Calculated properties

With DFT-PBEsol, we obtain for atomic nitrogen adsorbed on the (111) surface of Cu in Fm-3m (unreconstructed, with the B step (close-packed, with a triangular microfacet), on the vicinal (332) surface with terraces 11.7 Å wide, one N per 7.6 Å of step, with N at the step, bonded to 1 Cu of the step's foot, 2 Cu of the step's edge and 2 Cu of the terrace) (remark: not checked against measurements) a ΔE vs. lowest-energy terrace site of -0.25 eV. With r2SCAN+rVV10 on rescaled PBEsol geometries, we obtain for atomic fluorine adsorbed on the (0001) surface of Ru in P6<sub>3</sub>/mmc (unreconstructed, with the A step (close-packed, with a square microfacet), on the vicinal (01-19) surface with terraces 10.5 Å wide on average, between A and B steps in turn, one F per 8.1 Å of step, with F in the terrace's middle, in an hcp hollow, bonded to 3 Ru of the terrace) (remark: not checked against measurements) a ΔE vs. lowest-energy terrace site of 0.11 eV. Calculations on atomic chlorine adsorbed on the (111) surface of Ag in Fm-3m (unreconstructed, with the B step (close-packed, with a triangular microfacet), on the vicinal (332) surface with terraces 13.2 Å wide, one Cl per 8.6 Å of step, with Cl at the step, in an hcp hollow, bonded to 1 Ag of the step's edge and 2 Ag of the terrace) with RPBE on rescaled PBEsol geometries (remark: not checked against measurements) yield a ΔE vs. lowest-energy terrace site of -0.03 eV.